First-principles data

zinc-blende AlP; r²SCAN (remark: doubtful: it includes the strain energy of another functional's geometry); formation energy: -0.75 eV per atom [observed: formation enthalpy -166.5 kJ/mol (single crystal, 298 K)]
hexagonal LiNbO2 in P63/mmc, hexagonal, O_i⁰ center, 32-atom cell; r²SCAN; largest shift of a host atom: 0.205 Å
orthorhombic Li2Ga in Cmcm, orthorhombic, V_Li⁰ center (8-fold site), 36-atom cell, Ga-rich; r²SCAN; formation energy: 0.22 eV
fluorite-type CoSi2 in Fm-3m, cubic, Si_Co⁰ center, 24-atom cell; GGA-PBEsol; density of states within about 0.4 eV of the Fermi level: 0.265 states/eV per atom
(11-20) trigonal CSi3 surface in P3m1, trigonal, 5.1 Å film; GGA-PBE; work function: 5.15 eV
monoclinic Cs3RbBa4I12 in Pm, monoclinic; GGA-PBEsol; formation energy: -1.91 eV per atom
monoclinic W3MoSe4Te4 in Pm, monoclinic, V_Te⁰ center (site 2 of 4), 24-atom cell; PBEsol0 (remark: doubtful); net spin moment of the cell: 0.500 μB; largest spin moment on one atom: 0.134 μB
triclinic TaNbW2S8 in P1, triclinic, Sc_W center (site 2 of 2), 1 in 4; PBE+D3(BJ); substitution energy: -0.56 eV
hexagonal CaNi4PbSi2 in P-6m2, hexagonal, Si_Pb⁰ center, 32-atom cell, from the pure elements; PET-OMat-S (machine-learned potential); formation energy: -0.22 eV
tetragonal ThCu2Si2 in I4/mmm, tetragonal, Cu_Si⁰ center, 25-atom cell; AM05; density of states within about 0.4 eV of the Fermi level: 0.300 states/eV per atom
Ag in Fm-3m, (110) surface, 5.7 Å film; DFT-LDA; mean distance to the nearest neighbour: 2.748 Å; distance between the film's outermost nuclei: 4.025 Å; shortest distance between two atoms: 2.748 Å
monoclinic Zn2HfSnO6 in Cm, monoclinic; GGA-PBE; volume: 12.8 Å³ per atom
monoclinic WReS4 in Cm, monoclinic, isolated sheet, 2 layers; r²SCAN+rVV10; work function: 4.41 eV
(001) bcc Fe surface in Im-3m, cubic, 5.7 Å film; GGA-PBEsol; work function: 4.05 eV [observed: work function 4.4 eV ((001) face, approximate value)]
monoclinic GaAl6 in C2/m, monoclinic, V_Ga⁰ center, 35-atom cell; GGA-PBEsol; density of states within about 0.4 eV of the Fermi level: 0.405 states/eV per atom
trigonal ZrTa2C3 in P-3m1, trigonal; optB88-vdW; density of states within about 0.4 eV of the Fermi level: 0.291 states/eV per atom
(010) orthorhombic SnGeO4 surface in Cmmm, orthorhombic, 6.6 Å film; r²SCAN; calculated band gap: 1.80 eV
(11-20) hexagonal Hg surface in P63/mmc, hexagonal, 6.5 Å film; PET-OMat-S (machine-learned potential); surface energy: 0.06 J/m²
hexagonal Sr4AlGa3Ge4 in P-6m2, hexagonal; r²SCAN; formation energy: -0.60 eV per atom
2H-WS2 in P63/mmc, hexagonal, isolated sheet, 3 layers; r²SCAN+rVV10; cleavage energy: 0.40 J/m²
orthorhombic FeNbO4 in Cmmm, orthorhombic, under +2% of biaxial strain in the (001) plane ({001} on the underlying tetragonal axes); GGA-PBEsol (remark: not the ground state); largest spin moment on one atom: 3.725 μB
(010) monoclinic ScAlN2 surface in Cm, monoclinic, 5.1 Å film; GGA-PBEsol; electron affinity: 2.13 eV
(10-11) hexagonal Rb2CO3 surface in P63/mcm, hexagonal, 4.1 Å film; revPBE (remark: doubtful: it includes the strain energy of another functional's geometry); surface energy: -0.03 J/m²
SrHfCd4Sb4 in P2/m; LAK (remark: doubtful: it includes the strain energy of another functional's geometry); formation energy: -0.16 eV per atom
pyrochlore La2Ti2O7 in Fd-3m, cubic, V_Ti⁰ center, 44-atom cell, from the pure elements; PET-OMat-S (machine-learned potential); formation energy: 14.94 eV
MoW2S6 in Cm, sheet, 1 layer; GGA-PBE; ionization potential: 5.65 eV
trigonal SnPt2S6 in P-31m, trigonal, isolated sheet, 1 layer; HSE06@PBE; electron affinity: 4.16 eV
monoclinic SnSi5 in C2/m, monoclinic, Ge_Sn center, 1 in 6; DFT-LDA; lattice constant a: 13.05 Å; lattice constant b: 3.930 Å; lattice constant c: 11.14 Å; mean distance from the doped site to its 4 nearest neighbours: 2.386 Å; change in volume per atom: -1.308 %
alpha-Al2O3, Ga_Al center, 1 in 16; r²SCAN; substitution energy: 3.33 eV
(11-20) rhombohedral PdAuAl4 surface in R-3m, rhombohedral, 8.5 Å film; GGA-PBE; calculated band gap: 0.00 eV
(11-20) trigonal NbAlMo surface in P3m1, trigonal, 6.8 Å film; PET-MAD-S 1.6 (machine-learned potential); surface energy: 2.43 J/m²
(11-20) trigonal Ga2AlAsSb2 surface in P3m1, trigonal, 4.2 Å film; HSE; ionization potential: 5.51 eV